1. Ni₅GaP (P4/mmm, No. 123): r2SCAN meta-GGA σ_abs/V for a small spherical nanoparticle in water at λ = 400–700 nm 18 μm²/μm³, σ_abs/V for a small spherical nanoparticle in water at λ = 700–1350 nm 3.0 μm²/μm³